Si (Fd-3m), interstitial H at the perfect 60° dislocation, Burgers vector 1/2⟨110⟩, line along ⟨110⟩, glide plane (111), core structure: glide set, with a 5/7 ring and its core atoms paired along the line, one defect per 15.4 Å of line by DFT (r2SCAN) -> shortest interatomic distance from H in the bulk crystal (charge state +1) 1.59 Å, Löwdin atomic charge on H in the bulk (q = +1) -0.11 e